Calculated properties

Crystal	Symmetry	System	Method	Remark	Result
InAlBP3	Imm2	-	rSCAN	doubtful: it includes the strain energy of another functional's geometry	formation energy per atom -0.23 eV/atom
PbCdSn₂S₄	#74	-	PET-OMat-S (machine-learned potential)	-	bulk modulus K 55 GPa
La₂Ni₂O₅	#15	at 2 GPa	r2SCAN	-	volume 12.4 Å³ per atom
RbKSnCl6	I-4	-	LAK	doubtful	direction-averaged hole mass m_h (harmonic mean) 2.096 m0